First-principles data

According to PBE0-D3(BJ)/SMD//B3LYP-D4, the Si–N bond-breaking reaction between HF and Si(NH2)3-NH2 (silicon nitride in the cluster approximation) under aqueous conditions (2 added explicit waters, c(etchant) = 1 mol/L, along the associative path) (remark: this method missed its lab check) has a reactant-complex free energy at 25 °C, referenced to the free reactants of -8.7 kJ mol⁻¹, a Gibbs free energy change at 25 °C from the separated reactants to transition state 1 (Si-F bond-forming step) of 9.1 kJ mol⁻¹, a G(first intermediate, adduct) − G(separated reactants) at 25 °C of -47.7 kJ mol⁻¹, a ΔG of the second intermediate vs. separated reactants (adduct, 25 °C) of -47.4 kJ mol⁻¹, a ΔG_TS2 relative to the free reactants (Si-N breaking, T = 25 °C) of -28.8 kJ mol⁻¹ and a ΔG of the product complex vs. separated reactants (25 °C) of -91.1 kJ mol⁻¹.
At the r2SCAN+rVV10 level, a Sn atom (bonded to 4 N, and to O of the surface) of intact adsorbed Sn(NMe2)4 on dried amorphous SiO2, with strained, exposed Si and 1.4 free OH per nm² (coverage 0.69 per nm²) (remark: one small patch, and a learned potential made the glass; the surface is metastable, as it has a lower form) shows a minimum Sn–N bond length of 2.01 Å, a d_max(Sn–N) of 2.34 Å, a Sn–O bond length to the surface of 2.05 Å and a height relative to the topmost heavy atom of the surface before adsorption of 1.3 Å.
At the DFT-HSE06 level, the lanthanum-carbon pair (La_Hf–C_O) in monoclinic hafnium dioxide (P21/c, monoclinic) (O site type: 4 × Hf at mean 2.20 Å, spin polarization 1 μB at q = -2 and 0 μB at q = -3, metastable minimum used for q = -3) (remark: the pair isn't bound at some charges; the host also self-traps holes; such energies were too low in their lab check) shows a vertical PL energy, valence band hole captured by the defect at q = -3 of 3.00 eV and a vertical hole photoionization energy of the defect in charge state -2 of 4.88 eV.
According to DFT-HSE06, the nitrogen-aluminum pair (N_Ge–Al_Ge) in germanium (at the measured lattice, charge -1, spin 1/2, about Cs symmetry, nucleus: Ge with 4 Ge at 2.45 Å, 4.06 Å from the atom with the most spin) (remark: this charge is never the stable one; the isotropic part lacks core polarization) has a germanium-73 hyperfine tensor eigenvalue closest to zero of -13.8 MHz, a principal HFCC A(⁷³Ge), intermediate in magnitude of -14.3 MHz and a largest-magnitude principal value of the ⁷³Ge hyperfine tensor of -19.0 MHz.
According to DFT-r2SCAN, an O atom (bonded to 3 In and 1 Ga; 3.19 Å from the defect) at an O vacancy holding one H (charge -1; as H on metal; the missing O was bonded to 1 In, 1 Ga and 1 Zn; nearest metals Zn at 1.9 Å, Ga at 1.9 Å, In at 2.2 Å, Ga at 3.2 Å and In at 3.7 Å) in non-crystalline In–Ga–Zn oxide with [In]:[Ga]:[Zn] = 3:2:1 (remark: not checked against measurements; a learned potential made the glass; metals trap two of the electrons, and in HSE06 such forms are almost never as stable as charge +1; without the cell's charged background, about 0.2 eV higher per unit of positive charge; with the core hole its sign may differ) has an initial-state O 1s core-level shift (CLS) from the mean O binding energy in the defect-free film of 0.35 eV and a defect-induced initial-state shift in the O 1s binding energy of the same atom of 0.10 eV.
According to rev-vdW-DF2, the decomposition of adsorbed Ru(cyclo[CCHCHCHCH]) to an adsorbed ruthenium atom and adsorbed cyclo[CCHCHCHCH] on the RuAl(110) surface terminated by both aluminum and ruthenium (remark: this method puts whole depositions too far uphill; an adsorbate's ring lies on the surface, and has nearly left its metal) has a reaction energy relative to isolated adsorbed species, without coadsorbate interactions of 0.96 eV.
At the r2SCAN on HSE06 geometries level, Zn on La's site in hexagonal La2O3 (P-3m1) (charge +1, spin 1, about Cs symmetry, nucleus: La with 7 O at 2.35 to 2.81 Å, 2.76 Å from the atom with the most spin, mean of 2 alike) (remark: a lower, rearranged state exists) shows a spin density integrated over the atom's Voronoi cell of -0.006 electrons.
At the DFT (LDA) level, polar orthorhombic (Pca21) HfO2 with La on 12.5% of the cation sites and compensating vacancies on 3.12% of the O sites, with the dopants filling adjacent cation planes in turn, normal to the polar phase's b axis (stress-free, Hf28La4O62 cell, uniform polarization reversal with the polar and spacer layers swapping roles) (remark: not checked against measurements) shows a ferroelectric switching barrier of 58.8 meV per formula unit, a total energy change on polarization reversal with the dopant configuration frozen of 33.8 meV per formula unit and a ½ΔP on switching, c-axis component of 42.3 μC/cm².
At the PBEsol ΔSCF on r2SCAN+rVV10 geometries level, an N atom (in C4H12NSi; bonded to 2 C and Si, and to Si of the surface) of reacted SiH2(NEt2)2 (split into C4H12NSi (on Si) and C4H10N (on Si)) on Si(100)-p(2×2) (clean, buckled dimers) (adsorbate coverage of 0.42 per nm²) (remark: its lab check passed, but had no case like this; other products may be lower) shows a N 1s core-level binding energy (CLBE, from the surface's pre-adsorption vacuum level, aligned to one measured peak) of 405.15 eV.
At the HSE06 on r2SCAN+rVV10 geometries level, Be-substituted polar orthorhombic HfO2 with Be on 3.12% of cation sites and 1.56% of the O sites vacant to compensate it ((001)-oriented film at 0% epitaxial strain, biaxial, one Hf31BeO63 special quasirandom structure, uniform switching in which polar layers become spacers and vice versa) shows a calculated band gap Eg (at the transition state) of 5.6 eV.
At the r2SCAN+rVV10//rev-vdW-DF2 level, SiHCH3(a) → CH3(a) + SiH(a), CoSi2(110), Co/Si termination (remark: the same calculation in rev-vdW-DF2 missed its lab check) shows a transition-state energy relative to the adsorbed reactant of 1.03 eV.
According to HSE06 on r2SCAN geometries, an In atom (bonded to 6 O; 3.95 Å from the defect) at an O vacancy holding two H (charge +2; as one H on metal and a hydroxyl; the missing O was bonded to 1 Ga and 3 Zn; nearest metals Zn at 1.9 Å, Zn at 2.0 Å, Zn at 2.3 Å, Ga at 3.1 Å and Zn at 3.4 Å) in non-crystalline In–Ga–Zn oxide with [In]:[Ga]:[Zn] = 2:1:3 (remark: such values missed their lab check, which had only other elements; a learned potential made the glass) has a QCC C_Q for In-115 of 255 MHz.
At the RPBE ΔSCF on r2SCAN+rVV10 geometries level, a Cl atom (in Cl2Si; bonded to Si, and to Ti of the surface; one of 2 alike) of the adsorbed product of the step SiCl3* → SiCl2* + Cl* (earlier: Si2Cl6 dissociates at its bond to SiCl3; SiCl3 = trichlorosilyl) on bare TiN(100) (coverage 0.86 per nm²) (remark: its lab check passed, but had no case like this; the program warned about the relaxation's electronic state; the product may have lower forms) shows a Cl 2p3/2 binding energy (referenced to the Fermi level, calibrated to one measured line) of 199.73 eV.
At the RPBE on rescaled r2SCAN geometries level, an isolated 0.8 nm thick (100) slab of tetragonal copper dialuminide (I4/mcm, tetragonal) (8-layer slab, Al-terminated on both sides, outermost Al–Al interlayer spacing 1.09 Å before relaxation, ordered O adlayer on the top surface at 3.5 atoms/nm²) (remark: this method missed its lab check on elements' work functions; partly reconstructed from the ideal cut) shows a (Φ_top + Φ_bottom)/2 of 4.16 eV.
At the r2SCAN-D4//ωB97X-D3(BJ) level, the gas-phase dissociative electron attachment e⁻ + La(OH)(OiPr)2 → La(OiPr)2⁻ + OH (remark: not checked against measurements) shows a reaction threshold energy from thermochemistry at 0 K of 4.45 eV.
According to rev-vdW-DF2, a parallel bilayer van der Waals heterostructure of CdCl2 on HfSe2 undergoing interlayer sliding from AbC AbC to AbC BcA (stacking listed bottom to top, anions in uppercase, layers strained to a common in-plane lattice constant) (remark: not checked against measurements) has an a of 3.766 Å, a change in electrostatic potential difference across the slab (vacuum above minus vacuum below) of -37.1 mV and a switchable 2D polarization (half the absolute change in out-of-plane dipole moment per unit area) of 0.164 pC/m.
At the RPBE on rescaled r2SCAN geometries level, B bound to a monovacancy in cubic tantalum metal (Im-3m, cubic) (B with 9 Ta neighbors, incl. vacancy formation, μ_B from α-rhombohedral B) (remark: not checked against measurements) shows a heat of solution without zero-point correction of 1.83 eV.
At the r2SCAN+rVV10 level, (Ga, P) co-doped monoclinic Hf0.5Zr0.5O2 (P21/c) with 6.25% Ga and 6.25% P on the cation sites (fully relaxed, single Hf14Zr14Ga2P2O64 SQS) shows a mean Bader charge on Ga atoms of 2.02 e, a mean Bader charge on Hf atoms of 2.73 e, a mean Bader charge on Zr atoms of 2.68 e, a mean Bader charge on P atoms of 3.86 e and a mean Bader charge on O atoms of -1.37 e.
According to RPBE on r2SCAN geometries, a potassium substitutional on platinum in cubic platinum dialuminide (Fm-3m, cubic) (rich limits from the elemental reference phases or the onset of spontaneous vacancy formation, neglecting secondary compound phases) (remark: not checked against measurements) has a K impurity formation energy in the Pt-rich limit, referenced to bulk K of 5.46 eV and a K impurity formation energy in the Al-rich limit, referenced to bulk K of 2.82 eV.
According to LC-ωPBE-D3(BJ)/SMD//B3LYP-D4, hydrolysis of Si(GeH3)2(OH)–GeH3 (a cluster mimicking SiGe) at the Si–Ge bond promoted by H3PO4(aq) (3 additional explicit waters, etchant concentration 1 mol/L, associative mechanism, alternative to the lowest-energy path located) (remark: this method missed its lab check; ωB97M-V's barriers for Ge and SiGe are far above those from measured etch rates) has a ΔG‡(25 °C, largest rise from reactants or any earlier minimum) of 115.3 kJ mol⁻¹.
At the HSE06 ΔSCF on r2SCAN geometries level, a Zn atom (neighbours O at 1.95, 1.96 and 2.10 Å; H at 1.64 Å; nearest metal Ga at 2.91 Å; 1.64 Å from the defect) at an O vacancy holding one H (charge +1; as H on metal; the missing O was bonded to 2 Ga and 1 Zn; nearest metals Ga at 1.6 Å, Zn at 1.9 Å, Ga at 2.1 Å, Zn at 3.4 Å and Zn at 3.7 Å) in amorphous Ga-Zn oxide (Ga:Zn = 2:1) (remark: not checked against measurements; a learned potential made the glass; without the cell's charged background, about 0.2 eV higher per unit of positive charge) shows a Zn 2p core-level shift (CLS) from the mean Zn binding energy in the pristine film of -0.05 eV.
According to LDA on r2SCAN+rVV10 geometries, a short-circuited Pt(111)/Hf0.5Zr0.5O2(111)/Pt(111) capacitor with the film in the ferroelectric Pca2_1 phase (6 cation planes thick, ordered alloy, fcc Pt strained to fit the film, abrupt single-domain model, polarization counted from cubic fluorite, with 1 O removed for each outermost cation at its top interface, polarized away from the top interface) (remark: the same calculation in HSE06 missed its lab check) has a Schottky barrier for electrons ΦBn (P away from the contact) of 1.36 eV, a Φn (P pointing toward the interface) of 2.02 eV, a p-type Schottky barrier with polarisation pointing away from the interface of 2.64 eV and a hole barrier Φh at the interface with positive bound polarization charge of 1.98 eV.
According to DFT-r2SCAN, the Mg_Cu–P_Cu defect pair in cubic copper (Fm-3m, cubic) (2.67 Å pair in a 108-site cell, parent sites 2.53 Å apart, 4 host atoms common to both first shells) has a relaxation volume difference ΔΩ_rel (pair minus sum of isolated defects) of 0.7 Å³, a max. displacement of a matrix atom of 0.07 Å, a Bader charge on Mg of 1.54 e, a minimum Mg-Cu distance of 2.57 Å, a Mg off-site displacement of 0.01 Å and a Bader charge on P of -0.69 e.
At the HISS level, interstitial H near the interface of GeO2 on Ge(001) (0.3 Å into the amorphous GeO2 from interface 2, bonded to 1 O at charge +1, bonded to 1 O at charge -1) (remark: one site in one model; one charge is only metastable; includes a wider rearrangement of the stack; the H stays a proton, with its electrons on the stack's own atoms; the same calculation in HSE06 missed its lab check) shows an Et − Ev (+1/-1), Ge of 0.94 eV.